Calculated properties

Crystal  System  Method  Remark  Quadrupole coupling C_Q of ⁶⁷Zn [MHz]
amorphous InGaZnO$_4$ cooled from the melt at 270 K/ps  Zn atom (bonded to 4 O; 2.67 Å from the defect) at an O vacancy holding one H (charge -1; as H on metal; the missing O was bonded to 1 In, 1 Ga and 2 Zn; nearest metals Ga at 1.9 Å, In at 2.2 Å, Zn at 2.2 Å, Zn at 2.7 Å and Zn at 3.6 Å)  HSE06 on r2SCAN geometries  such values missed their lab check; a learned potential made the glass; it may ionize in a larger cell; metals trap two of the electrons, and in HSE06 such forms are almost never as stable as charge +1  -34.4